Calculated properties

1. Al2O3 [C2/m], electrons: r2SCAN with spin–orbit coupling maximum PF/τ at 300 K 2.7 ×10¹⁰ W/(m K² s), maximum PF/τ at 600 K 7.6 ×10¹⁰ W/(m K² s), maximum PF/τ at 900 K 14 ×10¹⁰ W/(m K² s)
2. lithium rhodium sulfide LiRhS$_{2}$ [P-3m1, trigonal], at 300 K: r²SCAN third-order force as a percentage of the second-order force for classical thermal displacements 17, four-phonon percentage of the total scattering rate of heat-carrying phonons 13, percent of lattice heat conduction due to interband phonon tunneling 2
3. CuIn$_{4}$SbS$_{8}$ [R3m, rhombohedral]: r²SCAN electronic density of states N(E$_{F}$) with SO coupling 0.018 per eV per atom
4. 2H-tungsten disulfide [P6$_{3}$/mmc, hexagonal]: r²SCAN electron-phonon contribution to the band gap temperature coefficient at 300 K (fixed lattice) -0.17 meV/K, band gap ZPR at fixed lattice parameters -33 meV, electron-phonon renormalization of the band gap at 300 K (fixed lattice) -64 meV
5. Na$_{4}$Li$_{5}$(BO$_{3}$)$_{3}$ [C2/c, monoclinic]: r²SCAN sodium phonon band centre 186 1/cm, lithium phonon band centre 450 1/cm, boron phonon band centre 899 1/cm, oxygen phonon band centre 460 1/cm
6. Ba$_{2}$Ag$_{2}$TeSeF$_{2}$ [P4mm, tetragonal]: r²SCAN (remark: signs depend on the cell's orientation) ionic contribution to the electro-optic coefficient r$_{13}$ -0.93 pm/V, ionic contribution to the electro-optic coefficient r$_{51}$ -0.15 pm/V, ionic contribution to the electro-optic coefficient r$_{33}$ 0.45 pm/V
7. CuPtPS$_{2}$ [Cmc2$_{1}$, orthorhombic], conduction-band electrons: r2SCAN with spin–orbit coupling (remark: The undoped crystal's own electrons and holes change the coefficient by 10 μV/K or more up to 10¹⁹ per cm³ at 300 K, up to 10²⁰ at 600 K and up to 10²⁰ at 900 K, and the second set's often at heavier doping and lower temperature too. Those values hang on the gap, and on giving electrons and holes the same relaxation time. r2SCAN usually makes a gap too narrow. HSE06 gives these bands a gap of 0.71 eV) S (900 K, doping 1e+18 cm⁻³) -27 μV K⁻¹, S (900 K, doping 1e+19 cm⁻³) -45 μV K⁻¹, S (900 K, doping 1e+20 cm⁻³) -181 μV K⁻¹, S (900 K, doping 1e+21 cm⁻³) -168 μV K⁻¹
8. manganese(II) sulfate [Cmcm, orthorhombic], at 300 K: r2SCAN+U median mean free path (MFP) of heat-conducting phonons 10 nm, median group velocity of heat-carrying phonons 2.9 km/s, median lifetime of heat-carrying phonons 3.5 ps